- second intermediate in the aqueous cleavage of the Si-O bond of Si(OH)F2-OH by F⁻, 3 further explicit waters, etchant at 1 mol/L, associative path; at this point: adduct: ωB97M-V/SMD//B3LYP-D4 Si-O Wiberg bond order (bond to the leaving group) 0.57, intrinsic atomic orbital charge on the central Si 1.94 e, intrinsic atomic orbital charge on the leaving O -0.90 e